{"formula": "clean Rh(111) surface", "case": "surface Rh atom (bonded to 9 Rh, and to Cl of the adsorbate; level with the adsorbate-free surface's top heavy atom; one of 3 alike) beside the adsorbed product of the step TiCl4 → TiCl3* + Cl*, at a coverage of 1.01/nm²", "xc": "RPBE ΔSCF on r²SCAN+rVV10 geometries", "remark": "its lab check passed, but had no case like this; the product may have lower forms", "Rh 3d5/2 core-level binding energy relative to E_F (calibrated against one experimental peak) [eV]": 306.90, "XPS chemical shift of Rh 3d5/2 from the substrate component [eV]": -0.32}